At the r2SCAN meta-GGA level, AlCuO$_{6}$Sn$_{2}$ (space group No. 146) shows a DOS near E$_{F}$ (about ±0.2 eV) of 0.646 states/eV per atom. At the HSE06 hybrid DFT level, PtPd5GeSi2 (space group Amm2) shows a DOS near E$_{F}$ (about ±0.2 eV) of 0.152 states/eV per atom.